{"compound": "(111) fcc Cu / (110) C11b WSi2 heterojunction", "system": "listed from the bottom up, matched at 3:1 surface cells, strained by up to 1.9%, close-packed rows parallel", "method": "DFT-r2SCAN", "remark": "this method missed its lab check; an idealized interface", "work of adhesion (between the lower Cu and the upper WSi2) [J/m²]": 3.00}
{"compound": "Ta-terminated rock-salt TaN(111) barrier layer of 11 atomic planes between fcc Cu(111) leads", "system": "listed from the bottom up, matched at 13:9:13 surface cells, strained by up to 1.5%, each crystal's close-packed rows turned from the last one's by 14° then 14°, the two leads aligned", "method": "RPBE", "remark": "the same calculation in r2SCAN missed its lab check; an idealized interface; a lower structure may exist", "work of adhesion (between the TaN and the upper Cu) [J/m²]": 3.31}
{"compound": "the coincidence interface of Mo(110) with β-Si3N4(0001)", "system": "matched at 15:2 surface cells, rotated by 19.5°, Si3N4 strained by 3.6% and 1.5%", "method": "r2SCAN+rVV10", "remark": "the same calculation in r2SCAN missed its lab check; an idealized interface; the partner is strained, as a thick film wouldn't be; a lower structure may exist", "work of adhesion [J/m²]": 3.68, "work of separation (each face keeping its interfacial atoms) [J/m²]": 3.82}
{"compound": "the MnP-type NiSi(010) / Si-terminated fluorite NiSi2(111) junction", "system": "listed from the bottom up, matched at 4:9 surface cells, strained by up to 1.7%, each crystal's close-packed rows turned from the last one's by 13°", "method": "DFT-PBEsol", "remark": "the same calculation in r2SCAN missed its lab check; an idealized interface", "work of adhesion (between the lower NiSi and the upper NiSi2) [J/m²]": 2.35}
{"compound": "hcp Ru(0001) / Nb-terminated A15 Nb3Al(001) junction", "system": "listed from the bottom up, matched at 17:4 surface cells, strained by up to 1.6%, each crystal's close-packed rows turned from the last one's by 7°", "method": "RPBE", "remark": "the same calculation in r2SCAN missed its lab check; an idealized interface", "work of adhesion (between the lower Ru and the upper Nb3Al) [J/m²]": 4.59}
{"compound": "the coherent interface of C54 TiSi2(001) with O-terminated α-quartz SiO2(0001)", "system": "matched at 1:1 surface cells, rotated by 0.1°, SiO2 strained by -2.9% and -3.4%, with a the shortest axis and c the longest", "method": "DFT-PBEsol", "remark": "the same calculation in r2SCAN missed its lab check; an idealized interface; the partner is strained, as a thick film wouldn't be; the bare oxygen-rich face may have a lower form", "work of adhesion [J/m²]": 5.74}
{"compound": "coincidence interface of Ir(111) with N-terminated TiN(111)", "system": "matched at 16:13 surface cells, rotated by 13.9°, TiN strained by 0.8% and 0.8%", "method": "DFT-PBEsol", "remark": "the same calculation in r2SCAN missed its lab check; an idealized interface", "work of adhesion [J/m²]": 2.22, "work of separation (each face keeping its interfacial atoms) [J/m²]": 2.96}
{"compound": "Ta-terminated rock-salt TaN(111) barrier layer of 11 atomic planes between fcc Ir(111) leads", "system": "listed from the bottom up, matched at 4:3:4 surface cells, strained by up to 0.7%, each crystal's close-packed rows turned from the last one's by 30° then 30°, the two leads twinned", "method": "DFT-PBEsol", "remark": "the same calculation in r2SCAN missed its lab check; an idealized interface", "work of adhesion (between the TaN and the upper Ir) [J/m²]": 6.32}
{"compound": "B1 TiN (001)–FCC Cu (111) contact", "system": "listed from the bottom up, matched at 3:5 surface cells, strained by up to 1.7%, each crystal's close-packed rows turned from the last one's by 14°", "method": "DFT-r2SCAN", "remark": "this method missed its lab check; an idealized interface", "work of adhesion (between the lower TiN and the upper Cu) [J/m²]": 1.32}
{"compound": "coincidence interface of NiAl(110) with bcc Ta(110)", "system": "matched at 2:3 surface cells, rotated by 0°, Ta strained by 0.1% and 0.1%", "method": "DFT-r2SCAN", "remark": "this method missed its lab check; an idealized interface", "work of adhesion [J/m²]": 3.85, "work of separation (each face keeping its interfacial atoms) [J/m²]": 3.84}
{"compound": "the fcc Ir(111) / CsCl-type RuAl(110) junction", "system": "listed from the bottom up, matched at 15:8 surface cells, strained by up to 1.7%, close-packed rows parallel", "method": "DFT-PBEsol", "remark": "the same calculation in r2SCAN missed its lab check; an idealized interface", "work of adhesion (between the lower Ir and the upper RuAl) [J/m²]": 5.01}
{"compound": "the hcp Ru(0001) / Al2Mo-terminated R-3c Al5Mo(0001) junction", "system": "listed from the bottom up, matched at 3:1 surface cells, strained by up to 2.3%, close-packed rows parallel", "method": "RPBE", "remark": "the same calculation in r2SCAN missed its lab check; an idealized interface", "work of adhesion (between the lower Ru and the upper Al5Mo) [J/m²]": 4.07}
{"compound": "Mo (bcc)/IrAl (CsCl prototype) junction with both layers (110)-oriented", "system": "listed from the bottom up, matched at 4:2 surface cells, strained by up to 2.6%, close-packed rows parallel", "method": "DFT-r2SCAN", "remark": "this method missed its lab check; an idealized interface", "work of adhesion (between the lower Mo and the upper IrAl) [J/m²]": 4.88}
{"compound": "bcc Mo(110) / 3 atomic planes of Ta-terminated rock-salt TaN(111) / CsCl-type NiAl(110) junction", "system": "listed from the bottom up, matched at 6:5:4 surface cells, strained by up to 3.6%, each crystal's close-packed rows turned from the last one's by 19° then 25°", "method": "DFT-r2SCAN", "remark": "this method missed its lab check; an idealized interface", "work of adhesion (between the lower Mo and the TaN) [J/m²]": 5.06, "work of adhesion (between the TaN and the upper NiAl) [J/m²]": 4.00}
{"compound": "the Ta-terminated rock-salt TaN(111) / fcc Al(111) junction", "system": "listed from the bottom up, matched at 13:16 surface cells, strained by up to 0.4%, each crystal's close-packed rows turned from the last one's by 14°", "method": "DFT-r2SCAN", "remark": "this method missed its lab check; an idealized interface", "work of adhesion (between the lower TaN and the upper Al) [J/m²]": 3.58}
{"compound": "fcc Cu(111) / L12 Al3Li(111) junction", "system": "listed from the bottom up, matched at 19:4 surface cells, strained by up to 1.3%, each crystal's close-packed rows turned from the last one's by 23°", "method": "RPBE", "remark": "the same calculation in r2SCAN missed its lab check; an idealized interface; a layer is distorted or partly rebuilt", "work of adhesion (between the lower Cu and the upper Al3Li) [J/m²]": 1.83}